Calculated properties

crystal & space group & case & theory & remark & result \\
\hline
HBr on TiN(111) capped by 1 ML F in the N lattice sites of the next layer & - & molecularly adsorbed at 1.08 per nm² & r2SCAN+rVV10 & an idealized termination & closest nonbonded contact between adsorbate H and surface F 2.22 Å; largest Br-H bond length change, adsorbed minus free molecule 0.003 Å \\
rutile O$_2$Ti & - & F$_\text{O}$–F$_\text{O}$ center, charge 0, spin 1, about C2 symmetry, nucleus: Ti with 6 O at 2.00 to 2.03 Å, with the most spin, mean of 2 alike & HSE06 & not checked against measurements & e²qQ/h of ⁴⁷Ti 36.1 MHz; nuclear quadrupole coupling asymmetry η 0.05 \\
H-covered Si(110) with one adatom bound to each topmost Si & - & etch step (*Si)Si(OH)3 + H2O2(g) → *Si(OH) + Si(OH)4(g) (H2O2 breaking the last Si-Si back bond; once the site has reacted with 2 H2O), A$_{cell}$ = 1.25 nm² & RPBE//r2SCAN+rVV10 & r2SCAN+rVV10 missed its lab check on barriers; a lower path may exist; may include the relief of strain in an etched pit & E$_a$,rev (from adsorbed products) 8.22 eV \\
the reaction Al(N(CH3)2)F2* → Al(N(CH3)2)F* + F* on Al-terminated D023-ZrAl3(110) & - & - & optB88-vdW//rev-vdW-DF2 & this method puts whole depositions too far uphill & energy of reaction with all species adsorbed separately 0.30 eV \\
2H-AlN & - & V$_\text{N}$–H$_\text{i}$ center, charge -1, C1 but nearly Cs symmetry, local vibrational mode: the 3rd highest of 3 & RPBE at r2SCAN's lattice & - & harmonic frequency 1127 cm-1 \\
adsorbed Re cluster of size n = 4 on Pt(111) & - & without surface reaction & GGA-PBEsol & the same calculation in r2SCAN+rVV10 missed its lab check & energy of the heaped or upright form relative to the flat-lying form 1.07 eV \\
amorphous In-Ga-Zn oxide (In:Ga:Zn = 2:1:2) & - & O atom (bonded to 1 Ga and 3 Zn; 3.97 Å from the defect) at an O vacancy holding one H (charge +1; as H on metal; the missing O was bonded to 1 In and 3 Zn; nearest metals Zn at 1.9 Å, Zn at 2.3 Å, Zn at 2.5 Å, In at 2.8 Å and Zn at 3.8 Å) & HSE06 on r2SCAN geometries & such values missed their lab check; a learned potential made the glass & C_Q(¹⁷O) 1.74 MHz \\
hexafluoroacetylacetone (enol form) adsorbed on clean Pd(111) & - & molecularly adsorbed at 0.95 per nm² & vdW-DF2 & - & shortest bond from adsorbate C to surface Pd 2.36 Å \\
rutile GeO2 & P42/mnm & Ni on Ge's site, with the pure elements as reservoirs & r2SCAN with HSE06 band edges & not checked against measurements & formation energy with the Fermi level at midgap 3.23 eV; q minimizing the formation energy E$_f$(q) at E$_F$ = E$_g$/2 above the VBM 0.00 e \\
gaseous AlMe2(NC4H8) & - & name: dimethyl(pyrrolidino)aluminium & ωB97M-V//ωB97X-D3(BJ) & not checked against measurements; the ion is at best metastable & adiabatic electron affinity (AEA) -0.30 eV; negative-ion vertical detachment energy 0.39 eV \\
hydroxylated α-Al$_2$O$_3$(0001) surface bearing 15.3 bridging OH per nm² & - & reaction O-H* + SiMe4 → O-SiMe3* + CH4 (first ligand exchange), A$_{cell}$ = 1.37 nm² & HSE06-D3(BJ)//r2SCAN+rVV10 & - & theoretical thin-slab E$_g$ including surface states prior to reaction 5.65 eV; vacuum-referenced highest occupied level of the unreacted slab -6.32 eV; lowest unoccupied energy level of the starting slab with respect to vacuum -0.67 eV; theoretical gap between the highest occupied and lowest unoccupied levels of the reacted thin slab (surface states included, any gaseous product removed) 4.63 eV; highest occupied level of the slab relative to the vacuum level after the reaction and removal of any gaseous product -5.34 eV; lowest unoccupied energy level of the product slab with respect to vacuum, without any gaseous by-product -0.71 eV \\
second intermediate in the aqueous cleavage of the Si-Si bond of SiF3-SiH3 (a cluster model of silicon) by OH⁻ with N(CH3)4⁺ & - & 3 further explicit waters, etchant at 1 mol/L, its parts already together, associative path; at this point: with the bond broken and a new group on the center & ωB97M-V/SMD//B3LYP-D4 & - & IAO-derived charge of the silicon center 2.11 e; IAO partial charge of the leaving silicon atom -0.30 e; Si-O Wiberg bond order (new bond) 0.90 \\
CH2NH adsorbed on Al-terminated Ni2Al3(10-11) & - & - & rev-vdW-DF2 & this method missed its lab check & ΔE$_{ads}$ (negative for stable adsorption) -2.63 eV; formation energy relative to CH$_4$(g), NH$_3$(g) and H$_2$(g) -0.22 eV \\
AlI$_3$* → AlI$_2$* + I* on Al/Ni-terminated NiAl(110) with 3.7 Cp/nm² preadsorbed & - & slab cell with a surface area of 1.64 nm² & harmonic transition-state theory on RPBE//rev-vdW-DF2 & an adsorbed state may be short-lived; it may split as it lands; the barrier may be too high, as the path starts above the reactants' lowest state; the saddle has no imaginary mode on a rigid slab; may be too fast, as any rise to the separated fragments isn't counted & log10(k$_1$/s⁻¹), forward step, T = 200 °C -7.4; log10(k$_1$/s⁻¹), forward step, T = 300 °C -3.9; log10(k$_1$/s⁻¹), forward step, T = 400 °C -1.5 \\
bare (111)-oriented iridium surface & - & ordered monolayer of the thiol C11H22S (R-SH → RS* + ½ H2, R = undec-10-enyl), coverage 5.24 molecules nm⁻², 1 per surface cell & rev-vdW-DF2 & this kind of calculation missed its lab check; such changes were mostly too negative & work function change upon coating -1.93 eV \\
gaseous SnH2F2 & - & name: difluorodihydridotin & binary-encounter-Bethe (BEB) theory on G0W0 levels//ωB97X-D3(BJ) & not checked against measurements & ionization rate constant K$_{iz}$ for Maxwellian electrons at T$_e$ = 2 eV 3.7e-17 m³/s; ionization rate constant K$_{iz}$ for Maxwellian electrons at T$_e$ = 3 eV 5.2e-16 m³/s; ionization rate constant K$_{iz}$ for Maxwellian electrons at T$_e$ = 5 eV 5e-15 m³/s; ionization rate constant K$_{iz}$ for Maxwellian electrons at T$_e$ = 10 eV 3.4e-14 m³/s \\